{"formula": "CuAgF3", "sg": "No. 2", "xc": "r2SCAN meta-GGA", "net magnetic moment μ [μB/atom]": 0.00}
{"formula": "Al2Ni9Fe", "sg": "No. 123", "xc": "r2SCAN meta-GGA", "net magnetic moment μ [μB/atom]": 0.60}